First-principles data

DFT (PBEsol) run on intermetallic Cr6PdGa [Pm-3, #200] finished: electronic density of states near the Fermi level (within about 0.2 eV) = 0.834 states/eV per atom
DFT (r2SCAN) run on Fe9Al2Pt [P-3m1] finished: volume = 13 A^3/atom
rev-vdW-DF2 run on 1T-HfS2 [P-3m1], +2% uniaxial strain along [0001], other dimensions held finished: computed smallest direct gap = 1.839 eV
DFT (LDA) run on 4H-tin disulfide [P6_3mc, #186], +1% strain applied along the [11-20] axis finished: absorption edge at α = 10 μm⁻¹ = 2.391 eV, reflectivity R(λ = 589 nm) = 29.98 %, refractive index n (λ = 589 nm) = 3.380, 589 nm extinction coefficient = 0.353, refractive index n (λ = 193 nm) = 2.302, 193 nm extinction coefficient = 2.570; vs experiment: unstrained SnS2 (P-3m1): refractive index 2.85 (at 589 nm, middle principal value)